Calculated properties

According to r²SCAN, the Ir2PdGa3(110) surface (P4/mmm) (thickness t = 8.2 Å) has an electron work function of 4.96 eV.
At the r2SCAN+rVV10 level, the CaMgGe(001) surface (Pnma) (thickness t = 8.3 Å) shows a specific surface energy of 0.99 J/m2.
According to CAM-B3LYP, Cd5HgTe6 (P31m) (remark: doubtful: it includes the strain energy of another functional's geometry) has a ΔH_mix relative to HgTe (P63mc) and CdTe (P63mc) of 0.888 meV/atom.
At the PBEsol+DMFT level, TiPt5P (P4/mmm) shows a largest persistent d-electron local moment in the paramagnet of 0.241 Bohr magnetons and a maximum short-time (τ = 0) d-shell moment of 1.571 Bohr magnetons.
According to SOGGA, NbIr5Ga4 (P4/mmm) (remark: doubtful: it includes the strain energy of another functional's geometry) has a heat of formation of -0.49 eV atom⁻¹.
At the LDA level, a 2D sheet of GaAl3N3Sb (P3m1) (1-layer) (remark: doubtful: the differences between the cells may be largely numerical noise or rounding) shows an electron work function of 4.83 eV.
According to rev-vdW-DF2, Ti3NiAg2Al15 (Cm) (remark: doubtful: it includes the strain energy of another functional's geometry) has a heat of formation of -0.13 eV atom⁻¹.
At the GGA-PBEsol level, a neutral Ni monovacancy (V(Ni)) in FrNiBr3 (P6_3/mmc) (30 atoms per supercell, pure elements as reference) shows a defect formation energy of 1.28 eV.